formula & symmetry & system & method & result \\
\hline
Mg3Sc4Ru & P4/mmm & (110) surface, 4.5 Å film & HSE06 & electronic density of states near the Fermi level (within about 0.2 eV) 0.595 states/eV per atom \\
SnCuPdSc & F$\bar{4}$3m & (110) slab, 6.8 Å film & PBEsol & electronic density of states near the Fermi level (within about 0.2 eV) 0.679 states/eV per atom \\
AlCoVTi & - & slab model of the (110) surface, about 8 Å thick, with Zn for the outermost Al & PBEsol & electronic density of states near the Fermi level (within about 0.2 eV) 0.931 states/eV per atom; spin polarization ratio near the Fermi energy 47.69 %; highest spin moment of any atom 1.264 μ_B \\
Ni$_5$SiSe$_2$ & I4/mmm & 2D sheet, 2 layers & r2SCAN+D3(BJ) & electronic density of states near the Fermi level (within about 0.2 eV) 0.548 states/eV per atom \\
Hf$_2$MgC & R3m & (11$\bar{2}$0) slab, 6.5 Å film & HISS & electronic density of states near the Fermi level (within about 0.2 eV) 0.492 states/eV per atom \\
Pd$_6$Sb$_2$P & P$\bar{6}$2m & - & HSE06 & electronic density of states near the Fermi level (within about 0.2 eV) 0.440 states/eV per atom \\
TaVB3 & Cmcm & (001) surface, 6.1 Å film & HSE06 & electronic density of states near the Fermi level (within about 0.2 eV) 0.200 states/eV per atom \\
Ag$_5$Pt & P$\bar{6}$2m & - & PBEsol & electronic density of states near the Fermi level (within about 0.2 eV) 0.300 states/eV per atom; polycrystalline shear modulus in the Voigt-Reuss-Hill approximation 40.50 GPa; E$_{VRH}$ 110.8 GPa; elastic stiffness constant C$_{11}$ 198.5 GPa; elastic stiffness constant C$_{12}$ 120.5 GPa; elastic stiffness constant C$_{13}$ 97.51 GPa \\
Ag$_2$ClF$_2$ & Fddd & - & r2SCAN & electronic density of states near the Fermi level (within about 0.2 eV) 0.619 states/eV per atom \\
La$_2$PTe & R3m & (11$\bar{2}$0) slab, 4.2 Å film & BEEF-vdW & electronic density of states near the Fermi level (within about 0.2 eV) 0.771 states/eV per atom \\
Fe4Pt4Ni & I4/mmm & - & HSE06 & electronic density of states near the Fermi level (within about 0.2 eV) 0.409 states/eV per atom; spin polarization ratio near the Fermi energy -45.48 %; highest spin moment of any atom 3.432 μ_B \\
Mo$_6$V & R$\bar{3}$m & - & HISS & electronic density of states near the Fermi level (within about 0.2 eV) 0.368 states/eV per atom \\